We ran HSE06-D3(BJ)//r2SCAN+rVV10 on the reaction O-H* + Si(nPr)(OMe)3 → O-Si(nPr)(OMe)2* + MeOH (first ligand exchange) on α-cristobalite SiO2(101) with 4.9 single silanols per nm² (1.63 nm² cell) (remark: not checked against measurements) and found that its adsorption energy of the reactant before it reacts (negative values mean binding) is -1.12 eV, its E(separated products) − E(separated reactants) is -0.91 eV, its ΔE$_{rxn}$ from the separated reactants to the separated products, at the most favourable site found is -1.07 eV, its energy of reaction from isolated reactants to adsorbed products, before any product desorbs is -1.30 eV and its product desorption energy is 0.40 eV.